Simulation summary

Ba₂SrO₃ (P3̄m1, trigonal) | PET-OMAD-S (machine-learned potential) | bulk modulus K 76 GPa
PoTeSe₄ (P2/m, monoclinic), shear strain of +1.8% between the [100] and [010] directions | rVV10 | calculated bandgap 0.00 eV
Mg₂ScAl₃O₈ (R3̄m, rhombohedral) | PBEsol | relative permittivity εr (electronic contribution, averaged over directions) 3.368 | direction-averaged lattice contribution to the thermal conductivity at 300 K 24.66 W/m·K | lattice contribution to the thermal conductivity normal to the c axis at 300 K 22.30 W/m·K | lattice thermal conductivity parallel to c (300 K) 29.39 W/m·K | orientation-averaged phonon thermal conductivity at 300 K for isotopically pure material 24.87 W/m·K | long-wavelength index of refraction (isotropic average) 1.835
Ca3ZnO4 (Cmmm), -2.4% uniaxial strain along [001] | mTASK | calculated Eg^dir 5.076 eV